{"formula": "wurtzite AlN with Be on 6.25% of the cation sites and compensating vacancies on 2.08% of the N sites", "case": "0 GPa, one Al45Be3N47 quasirandom supercell, lowest of the unconstrained ferroelectric switching paths found, 48 formula units", "xc": "HSE06 on r2SCAN+rVV10 geometries", "remark": "not checked against measurements", "activation barrier for ferroelectric switching [meV per formula unit]": 77.6}
{"formula": "polar orthorhombic (Pca21) Hf0.5Zr0.5O2 with Sb on 6.25% of the cation sites and compensating vacancies on 1.56% of the O sites", "case": "stress-free, one quasi-random Hf15Zr15Sb2O63 cell, uniform polarization reversal with the polar and spacer layers swapping roles", "xc": "DFT-PBEsol", "remark": "not checked against measurements; another path to the same state is lower", "activation barrier for ferroelectric switching [meV per formula unit]": 93.4}
{"formula": "Er-substituted wurtzite AlN (4.17% cation-site substitution)", "case": "0 GPa, one Al46Er2N48 quasirandom supercell, lowest of the unconstrained ferroelectric switching paths found, 48 formula units", "xc": "DFT-r2SCAN", "remark": "not checked against measurements", "activation barrier for ferroelectric switching [meV per formula unit]": 80.9}
{"formula": "orthorhombic Pca2₁ ZrO2", "case": "(111) film biaxially strained by -2%, P reversal in 32 f.u., lowest path found, path unconstrained", "xc": "DFT-r2SCAN", "remark": "not checked against measurements", "activation barrier for ferroelectric switching [meV per formula unit]": 25.2}
{"formula": "La-substituted wurtzite Al0.75Sc0.25N (8.33% cation-site substitution)", "case": "(0001) film, equibiaxial strain -3%, one SQS realization (Al32Sc12La4N48), lowest unconstrained path found for polarization switching in 48 f.u.", "xc": "DFT-r2SCAN", "remark": "not checked against measurements", "activation barrier for ferroelectric switching [meV per formula unit]": 54.5}
{"formula": "polar orthorhombic (Pca21) Hf0.5Zr0.5O2 with Ga on 6.25% of the cation sites, Sc on 6.25% of the cation sites and compensating vacancies on 3.12% of the O sites", "case": "stress-free, one quasi-random Hf14Zr14Ga2Sc2O62 cell, lowest unconstrained path found for polarization reversal in 32 formula units", "xc": "HSE06 on r2SCAN+rVV10 geometries", "remark": "not checked against measurements; a more distorted form of the stress-free polar phase is lower", "activation barrier for ferroelectric switching [meV per formula unit]": 32.4}
{"formula": "Sc-substituted wurtzite AlN (27.1% cation-site substitution)", "case": "0 GPa, one Al35Sc13N48 quasirandom supercell, lowest of the unconstrained ferroelectric switching paths found, 48 formula units", "xc": "DFT-r2SCAN", "remark": "not checked against measurements", "activation barrier for ferroelectric switching [meV per formula unit]": 70.8}
{"formula": "ZrO2:Ge (Pca2₁, Ge on 6.25% of cation sites)", "case": "(001) film, equibiaxial strain -2%, one SQS realization (Zr30Ge2O64), lowest unconstrained path found for polarization switching in 32 f.u.", "xc": "HSE06 on r2SCAN+rVV10 geometries", "remark": "not checked against measurements; the path passes a structure below both polar states", "activation barrier for ferroelectric switching [meV per formula unit]": 4.8}